Task: estimate the PBE result for a neutral O vacancy (V<sub>O</sub>) (site 2 of 4) in RhIr<sub>3</sub>O<sub>8</sub> (space group P2/m) (24-atom supercell).
Answer: DOS within ~0.4 eV of E<sub>F</sub> 0.538 states/eV per atom

Q: What does PW91 give for Hf<sub>4</sub>NbC<sub>5</sub> (space group I4/mmm)?
A: The DOS within ~0.4 eV of E<sub>F</sub> is 0.213 states/eV per atom.

Q: What does GFN1-xTB (tight binding) give for a neutral W vacancy (V<sub>W</sub>) in NbWS<sub>2</sub>Se<sub>2</sub> (space group P-6m2) (24-atom supercell)?
A: The DOS within ~0.4 eV of E<sub>F</sub> is 0.835 states/eV per atom.

Q: What does PW91 give for Ga5AlN4P2 (space group P3m1)?
A: The DOS within ~0.4 eV of E<sub>F</sub> is 0.066 states/eV per atom.

Task: estimate the PW91 result for a neutral Rh vacancy in YRh2 (space group Fd-3m) (24-atom cell).
Answer: DOS within ~0.4 eV of E<sub>F</sub> 0.731 states/eV per atom

Q: What does PW91 give for AuAg<sub>3</sub>In (space group Cm)?
A: The DOS within ~0.4 eV of E<sub>F</sub> is 0.287 states/eV per atom.

Q: What does LDA give for TiCoSi (space group P31m)?
A: The DOS within ~0.4 eV of E<sub>F</sub> is 0.722 states/eV per atom.

Task: estimate the rev-vdW-DF2 result for Se substituting for S in 2H-TaS2 (space group P63/mmc) (1 in 16) (remark: doubtful).
Answer: DOS within ~0.4 eV of E<sub>F</sub> 0.604 states/eV per atom

Task: estimate the vdW-DF-cx result for the neutral H interstitial (H<sub>i</sub>) in NbMoSe<sub>4</sub> (space group P-3m1) (36-atom supercell) (remark: doubtful: the cell's symmetry or starting geometry may have kept it from a lower structure).
Answer: DOS within ~0.4 eV of E<sub>F</sub> 0.485 states/eV per atom

Task: estimate the PBE result for Ta<sub>2</sub>Ga<sub>3</sub> (space group P4/m).
Answer: DOS within ~0.4 eV of E<sub>F</sub> 0.466 states/eV per atom

Task: estimate the LDA result for a (100)-oriented surface of IrPtSi<sub>2</sub> (space group Pmn2<sub>1</sub>) (5.3 Å slab).
Answer: DOS within ~0.4 eV of E<sub>F</sub> 0.423 states/eV per atom

Task: estimate the PBE result for Pt3CuAl8 (space group Cmmm).
Answer: DOS within ~0.4 eV of E<sub>F</sub> 0.369 states/eV per atom

Q: What does PBEsol give for Sn2Si5 (space group R3m)?
A: The DOS within ~0.4 eV of E<sub>F</sub> is 0.082 states/eV per atom.

Task: estimate the r2SCAN+D3(BJ) result for Rh substituting for Pt in TiPtSe2Te2 (space group P-3m1) (1 in 4).
Answer: DOS within ~0.4 eV of E<sub>F</sub> 0.515 states/eV per atom, spin polarization near the Fermi level 21.24 %, total spin magnetic moment of the cell 0.662 Bohr magnetons and maximum local spin moment 0.205 Bohr magnetons

Task: estimate the r2SCAN result for a neutral Sr vacancy (V<sub>Sr</sub>) in SrN<sub>2</sub> (space group I4/mmm) (24-atom supercell).
Answer: DOS within ~0.4 eV of E<sub>F</sub> 0.507 states/eV per atom

Task: estimate the PBEsol result for ordered In<sub>0.5</sub>Ga<sub>0.5</sub>P<sub>0.5</sub>Sb<sub>0.5</sub> (space group P3m1).
Answer: DOS within ~0.4 eV of E<sub>F</sub> 0.173 states/eV per atom

Q: What does PBE give for a neutral Ti-on-Ga antisite defect (Ti<sub>Ga</sub>) in ordered Ti<sub>2</sub>Ga<sub>0.5</sub>Al<sub>0.5</sub>C (space group P-6m2) (32-atom supercell)?
A: The DOS within ~0.4 eV of E<sub>F</sub> is 0.540 states/eV per atom.

Q: What does PBE give for Si substituting for Al (next to 3 Rh) in CoRhAl6 (space group P-6m2) (1 in 24)?
A: The DOS within ~0.4 eV of E<sub>F</sub> is 0.269 states/eV per atom.

Q: What does r2SCAN give for VNbO<sub>4</sub> (space group Imm2)?
A: The DOS within ~0.4 eV of E<sub>F</sub> is 0.095 states/eV per atom, the spin polarization near the Fermi level is 83.88 % and the maximum local spin moment is 1.276 Bohr magnetons.

Task: estimate the rev-vdW-DF2 result for Au substituting for Pt (site 1 of 2) in WMoPt2 (space group Pmm2) (25% Au).
Answer: DOS within ~0.4 eV of E<sub>F</sub> 0.668 states/eV per atom

Task: estimate the r2SCAN+D3(BJ) result for Bi substituting for Se (next to 3 Ta) in TaMoSe4 (space group P-6m2) (1 in 16).
Answer: DOS within ~0.4 eV of E<sub>F</sub> 0.275 states/eV per atom

Task: estimate the r2SCAN result for Se substituting for C in Hf2TiCN2 (space group P3m1) (1 in 4).
Answer: DOS within ~0.4 eV of E<sub>F</sub> 0.289 states/eV per atom

Task: estimate the LDA result for NbMo<sub>2</sub>WSe<sub>8</sub> (space group Pmm2).
Answer: DOS within ~0.4 eV of E<sub>F</sub> 0.279 states/eV per atom and energy of mixing ΔE<sub>mix</sub> (reference states: NbMo<sub>3</sub>Se<sub>8</sub> and NbW<sub>3</sub>Se<sub>8</sub>, both in space group Pmm2) -0.295 meV atom⁻¹

Task: estimate the r2SCAN+SOC result for neutral interstitial Li (Li<sub>i</sub>) in LiAu<sub>2</sub> (space group P-3m1) (biaxially strained by +1.2% in the (0001) plane ({111} in cubic notation), cell of 27 atoms).
Answer: DOS within ~0.4 eV of E<sub>F</sub> 0.237 states/eV per atom

Q: What does rSCAN give for a neutral La vacancy in LaPd5 (space group P6/mmm) (36-atom cell)?
A: The DOS within ~0.4 eV of E<sub>F</sub> is 0.798 states/eV per atom.

Task: estimate the PBEsol result for a Cd dopant on an In site (Cd<sub>In</sub>) (next to 1 P and 3 Sb) in ordered InP<sub>0.5</sub>Sb<sub>0.5</sub> (space group R3m) (1 in every 14 substituted).
Answer: DOS within ~0.4 eV of E<sub>F</sub> 0.133 states/eV per atom

Task: estimate the LAK result for an As dopant on a Si site (As<sub>Si</sub>) (next to 1 Mo, 5 Pt and 2 Si) in MoPt<sub>2</sub>Si<sub>3</sub> (space group Pmc2<sub>1</sub>) (1 in every 12 substituted).
Answer: DOS within ~0.4 eV of E<sub>F</sub> 0.211 states/eV per atom

Q: What does PBEsol give for neutral interstitial S (S<sub>i</sub>) in rock-salt GdS (32-atom supercell) (remark: not the ground state)?
A: The DOS within ~0.4 eV of E<sub>F</sub> is 0.782 states/eV per atom, the spin polarization near the Fermi level is -56.37 % and the maximum local spin moment is 6.737 Bohr magnetons.

Q: What does PBE+D3(BJ) give for a neutral Se-on-Te antisite defect (Se<sub>Te</sub>) in ordered HfSe<sub>1.5</sub>Te<sub>0.5</sub> (space group P3m1) (24-atom supercell)?
A: The DOS within ~0.4 eV of E<sub>F</sub> is 0.153 states/eV per atom.

Task: estimate the vdW-DF-cx result for ordered Ta<sub>1.5</sub>Nb<sub>0.5</sub>VN<sub>3</sub> (space group P321) (remark: doubtful).
Answer: DOS within ~0.4 eV of E<sub>F</sub> 0.208 states/eV per atom

Q: What does LDA give for Pd<sub>5</sub>InP (space group P4/mmm)?
A: The DOS within ~0.4 eV of E<sub>F</sub> is 0.210 states/eV per atom.

Task: estimate the PBEsol result for PuNi3-type ThFe<sub>3</sub> (space group R-3m).
Answer: DOS within ~0.4 eV of E<sub>F</sub> 1.226 states/eV per atom, spin polarization near the Fermi level -39.17 % and maximum local spin moment 2.210 Bohr magnetons